Simulation summary

## Rb₄P₂Se₆·4H₂O [#58]
r2SCAN meta-GGA results
Rb 4p PDOS per atom integrated over occupied states: 6.0
centroid of the occupied Rb 4p PDOS (E_VBM = 0): -10.85 eV
H 1s PDOS per atom integrated over occupied states: 0.4
centroid of the occupied H 1s PDOS (E_VBM = 0): -8.47 eV
P 3p PDOS per atom integrated over occupied states: 2.3
centroid of the occupied P 3p PDOS (E_VBM = 0): -4.63 eV

## La₂Pd₃Al₄Si [#115]
r2SCAN meta-GGA results
La 5d PDOS per atom integrated over occupied states: 2.1
band center ε_5d − EF of occupied La states: -2.28 eV
La 4f PDOS per atom integrated over occupied states: 0.2
band center ε_4f − EF of occupied La states: -1.85 eV
Pd 4d PDOS per atom integrated over occupied states: 9.3
band center ε_4d − EF of occupied Pd states: -3.62 eV

## K₂SrCdBi₂ [#26]
r2SCAN+rVV10 results
Bi 6p PDOS per atom integrated over occupied states: 4.7
centroid of the occupied Bi 6p PDOS (E_VBM = 0): -1.40 eV

## Y₃RhIr₂InSn₂ [#38]
r2SCAN meta-GGA results
In 5s PDOS per atom integrated over occupied states: 1.1
band center ε_5s − EF of occupied In states: -5.99 eV
In 5p PDOS per atom integrated over occupied states: 2.1
band center ε_5p − EF of occupied In states: -2.64 eV
Sn 5s PDOS per atom integrated over occupied states: 1.3
band center ε_5s − EF of occupied Sn states: -7.95 eV

## Y₃Ir₂Cu₂Si₄ [#71]
r2SCAN meta-GGA results
Y 4d PDOS per atom integrated over occupied states: 2.1
band center ε_4d − EF of occupied Y states: -2.59 eV
Ir 5d PDOS per atom integrated over occupied states: 8.1
band center ε_5d − EF of occupied Ir states: -3.67 eV
Cu 3d PDOS per atom integrated over occupied states: 9.7
band center ε_3d − EF of occupied Cu states: -3.73 eV

## MgV₄O₈ [#6]
r2SCAN+U results
V 3d PDOS per atom integrated over occupied states: 3.0
centroid of the occupied V 3d PDOS (E_VBM = 0): -3.46 eV
O 2p PDOS per atom integrated over occupied states: 5.0
centroid of the occupied O 2p PDOS (E_VBM = 0): -4.65 eV

## Mo₂Ga₃Al₄ [#12]
r2SCAN meta-GGA results
Al 3p PDOS per atom integrated over occupied states: 2.0
band center ε_3p − EF of occupied Al states: -4.50 eV

## Tl₂MnNp₂Se₆ [#12]
r2SCAN+rVV10 results
Np 5f PDOS per atom integrated over occupied states: 3.9
centroid of the occupied Np 5f PDOS (E_VBM = 0): -1.10 eV
Se 4p PDOS per atom integrated over occupied states: 4.5
centroid of the occupied Se 4p PDOS (E_VBM = 0): -2.27 eV

## C₁₂H₁₈N₈O₂ [#2]
r2SCAN+rVV10 results
C 2p PDOS per atom integrated over occupied states: 2.6
centroid of the occupied C 2p PDOS (E_VBM = 0): -5.51 eV
H 1s PDOS per atom integrated over occupied states: 0.6
centroid of the occupied H 1s PDOS (E_VBM = 0): -6.75 eV
O 2p PDOS per atom integrated over occupied states: 4.7
centroid of the occupied O 2p PDOS (E_VBM = 0): -3.56 eV

## Ni₂ZrSi [#63]
r2SCAN meta-GGA results
Ni 3d PDOS per atom integrated over occupied states: 8.8
band center ε_3d − EF of occupied Ni states: -2.36 eV
Zr 4d PDOS per atom integrated over occupied states: 3.2
band center ε_4d − EF of occupied Zr states: -2.66 eV
Si 3p PDOS per atom integrated over occupied states: 3.2
band center ε_3p − EF of occupied Si states: -4.04 eV

## NbGeSb [P4/nmm]
r2SCAN meta-GGA results
Sb 5s PDOS per atom integrated over occupied states: 1.5
band center ε_5s − EF of occupied Sb states: -10.01 eV
Sb 5p PDOS per atom integrated over occupied states: 3.3
band center ε_5p − EF of occupied Sb states: -3.70 eV

## HTT lanthanum cuprate
r2SCAN meta-GGA results
O 2p PDOS per atom integrated over occupied states: 4.9
centroid of the occupied O 2p PDOS (E_VBM = 0): -3.26 eV